Calculated properties

| Formula | Symmetry | Method | Remark | Magnetic moment per atom [μB per atom] |
|---|---|---|---|---|
| Li4CdN2 | #71 | r2SCAN meta-GGA | - | 0.00 |
| Al2CF2 | #156 | r2SCAN+D4 | - | 0.00 |
| zircon lutetium orthovanadate | - | r2SCAN meta-GGA | - | 0.00 |
| Ra3Ba | #221 | GGA-PBEsol | - | 0.00 |
| Ba2In3Ga5 | #115 | r2SCAN meta-GGA | - | 0.00 |
| KBi3O4I2 | #38 | r2SCAN meta-GGA | - | 0.00 |
| Mg6PdCd2 | #189 | r2SCAN meta-GGA | - | 0.00 |
| Cs2MoSe4 | Pnma | r2SCAN+rVV10 | - | 0.00 |
| ThB2C | #51 | r2SCAN meta-GGA | - | 0.00 |
| Lu2PtCO2 | #71 | r2SCAN+rVV10 | - | 0.00 |
| Heusler TiMnCo2 | Fm-3m | r2SCAN meta-GGA | - | 1.25 |
| PZT 50/50 | #146 | r2SCAN+rVV10 | - | 0.00 |
| K2TiAs2O6 | R-3m | r2SCAN meta-GGA | - | 0.00 |
| BaZn2GeSi | I4mm | r2SCAN meta-GGA | - | 0.00 |
| CaGa2As2 | #166 | r2SCAN+rVV10 | - | 0.00 |
| Lu3(BO3)(CO3)3 | R32 | r2SCAN meta-GGA | - | 0.00 |
| KCu3Se2 | #164 | r2SCAN meta-GGA | - | 0.00 |
| Ra2GaPN4 | #82 | r2SCAN meta-GGA | - | 0.00 |
| InSn | Pmmm | r2SCAN meta-GGA | - | 0.00 |
| α-mercuric iodide | - | r2SCAN+rVV10 | - | 0.00 |
| Cu2Si3P5 | #119 | r2SCAN meta-GGA | - | 0.00 |
| Zr2PCl2 | #166 | DFT-LDA | - | 0.00 |
| K2Cu2ThS4 | #12 | r2SCAN meta-GGA | - | 0.00 |
| antimony tribromide | #193 | r2SCAN+rVV10 | - | 0.00 |
| Th2Pb | I4/mcm | r2SCAN meta-GGA | - | 0.00 |
| beta-lithium phosphate | #31 | r2SCAN+rVV10 | - | 0.00 |
| Bi2Br3Cl3 | #149 | r2SCAN+rVV10 | - | 0.00 |
| HfNiIr6 | #123 | r2SCAN meta-GGA | the magnetic order is undecided | 0.00 |
| BiAsO4 | I41/a | r2SCAN+D4 | - | 0.00 |
| Li4SrSb2 | #166 | r2SCAN+rVV10 | - | 0.00 |
| LiMgIrAl | #216 | r2SCAN meta-GGA | - | 0.00 |
| Cu4O(SO4) | #82 | r2SCAN+D4 | - | 0.00 |